First-principles data

r²SCAN run on monoclinic CuIr2La4 [C2/m, monoclinic] finished: field gradient Vzz (Ir) = -31.8 ×10²¹ V/m², field gradient's asymmetry (Ir) = 0.23, quadrupole coupling size (Ir) = 627 MHz, highest NQR line (Ir) = 316 MHz
r²SCAN+rVV10 run on triclinic PdHgNa2Cl6 [P1, triclinic] finished: field gradient Vzz (Hg) = -45.0 ×10²¹ V/m², field gradient's asymmetry (Hg) = 0.11, quadrupole coupling size (Hg) = 421 MHz, highest NQR line (Hg) = 211 MHz
r²SCAN + spin-orbit coupling run on hexagonal MoW3Se4S4 [P-6m2, hexagonal] (remark: The undoped crystal's own electrons and holes change the coefficient by 10 μV/K or more up to 10¹⁹ per cm³ at 900 K, and the second set's often at heavier doping and lower temperature too. Those values hang on the gap, and on giving electrons and holes the same relaxation time. r2SCAN usually makes a gap too narrow. HSE06 gives these bands a gap of 0.95 eV) finished: undoped Seebeck coefficient with scattering by density of states (900 K) = 1 μV/K
r²SCAN + spin-orbit coupling run on Bi2Se2S [R-3m], holes (remark: The undoped crystal's own electrons and holes change the coefficient by 10 μV/K or more up to 10¹⁸ per cm³ at 300 K, up to 10¹⁹ at 600 K and up to 10²⁰ at 900 K, and the second set's often at heavier doping and lower temperature too. Those values, of which some even have their sign reversed, hang on the gap, and on giving electrons and holes the same relaxation time. r2SCAN usually makes a gap too narrow. HSE06 gives these bands a gap of 0.13 eV) finished: Seebeck coefficient at 900 K (doping 1e+18 per cm³) = -14 μV/K, Seebeck coefficient at 900 K (doping 1e+19 per cm³) = 60 μV/K
HSE run on rhombohedral Bi3Mg3La [R-3, rhombohedral], H at an interstitial site (H_{i}) finished: transition level above valence band (+1/0) = 0.00 eV, transition level below conduction band (+1/0) = 1.04 eV, transition level above valence band (0/-1) = 0.01 eV, transition level below conduction band (0/-1) = 1.03 eV
r²SCAN+U+rVV10 run on monoclinic CoS2O8 [C2/m, monoclinic], T/K = 300 finished: lattice thermal conductivity within one 100 nm grain (c) = 14 W/(m K)
HSE run on I-42d MgGeAs2(101) grown on I-42d AgAlSe2(101), coincidence cell 3 (remark: this method missed its lab check) finished: conduction offset (film less substrate) = -0.29 eV
r²SCAN + spin-orbit coupling run on rhombohedral Bi2CaSe4 [R-3m, rhombohedral], holes (remark: The undoped crystal's own electrons and holes change the coefficient by 10 μV/K or more up to 10¹⁸ per cm³ at 600 K and up to 10¹⁹ at 900 K, and the second set's often at heavier doping and lower temperature too. Those values, of which some even have their sign reversed, hang on the gap, and on giving electrons and holes the same relaxation time. r2SCAN usually makes a gap too narrow. HSE06 gives these bands a gap of 0.58 eV) finished: Seebeck coefficient at 600 K (doping 1e+21 per cm³) = 51 μV/K
r²SCAN run on CaBiO3 [R3] finished: rms displacement along one axis at 298 K (Ca) = 0.083 Å, rms displacement along one axis at 298 K (Bi) = 0.075 Å, rms displacement along one axis at 298 K (O) = 0.093 Å
r²SCAN run on trigonal AuMg3 [P-3c1, trigonal] finished: field gradient Vzz (Au) = -6.90 ×10²¹ V/m², field gradient's asymmetry (Au) = 0.50, quadrupole coupling size (Au) = 91.3 MHz, highest NQR line (Au) = 47.5 MHz
r²SCAN run on tetragonal AuPt9Fe2 [P4/mmm, tetragonal] finished: field gradient Vzz (Fe) = -0.16 ×10²¹ V/m², field gradient Vzz (Au) = 3.14 ×10²¹ V/m², field gradient's asymmetry (Au) = 0.00, quadrupole coupling size (Au) = 41.6 MHz, highest NQR line (Au) = 20.8 MHz
r²SCAN + spin-orbit coupling run on tetragonal RhCs4O5 [I4, tetragonal] finished: magnetic anisotropy constant = -0.039 MJ/m³, magnetic anisotropy energy = -0.056 meV per magnetic atom
r²SCAN run on La3Au2Zn3 [Cmcm] finished: field gradient Vzz (Au) = 33.1 ×10²¹ V/m², field gradient's asymmetry (Au) = 0.48, quadrupole coupling size (Au) = 438 MHz, highest NQR line (Au) = 227 MHz
r²SCAN run on cubic Au4YCa3 [Im-3m, cubic] finished: field gradient's asymmetry (Au) = 0.00, quadrupole coupling size (Au) = 92.0 MHz, highest NQR line (Au) = 46.0 MHz
r²SCAN run on triclinic Rb4CmF10 [P-1, triclinic] finished: mean electron mass = 34.00 electron masses
r²SCAN run on Cu2InAlSe3S [P1] finished: rms displacement at 298 K (Cu, a) = 0.133 Å, rms displacement at 298 K (Cu, b) = 0.135 Å, rms displacement at 298 K (Cu, c) = 0.133 Å, rms displacement at 298 K (In, a) = 0.107 Å, rms displacement at 298 K (In, b) = 0.106 Å, rms displacement at 298 K (In, c) = 0.105 Å